Simulation summary

crystal	symmetry	method	result
Ti₁₀GaSb₅	I422	r2SCAN	electron occupation of the 3d subshell per titanium atom 3.0; mean energy of the filled titanium 3d states measured from the Fermi level -1.50 eV; electron occupation of the 4s subshell per gallium atom 1.2; mean energy of the filled gallium 4s states measured from the Fermi level -6.99 eV; electron occupation of the 4p subshell per gallium atom 2.7; mean energy of the filled gallium 4p states measured from the Fermi level -3.19 eV
MgFeO₃	Pnma	r²SCAN+U	plasma energy 2.21 eV; root mean square (RMS) electron velocity on the Fermi surface 3.73 ×10⁵ m/s; resistivity–mean free path product (ρλ) 40.1 ×10⁻¹⁶ Ω m²; ω_p,min 2.15 eV; maximum plasma frequency 2.29 eV; ρλ along the most favorable axis 36.3 ×10⁻¹⁶ Ω m²
C₁₆H₂₀Co₃N₁₄O₁₂	P-1	r²SCAN+rVV10	dE_g/dP 26.2 meV/GPa; theoretical dE_g/d ln V -0.58 eV; theoretical V(∂E_g^dir/∂V) -0.61 eV; fractional change in magnetic moment per fractional change in volume 0.00; B 22.0 GPa
NaNbSeS	P6₃mc	r2SCAN	electric field gradient V_zz at Na -0.84 ×10²¹ V/m²; Na quadrupolar asymmetry parameter η_Q 0.00; magnitude of e²qQ/h at the Na site 2.12 MHz; highest ν_NQR(Na) 1.06 MHz; electric field gradient V_zz at Nb -3.71 ×10²¹ V/m²; Nb quadrupolar asymmetry parameter η_Q 0.00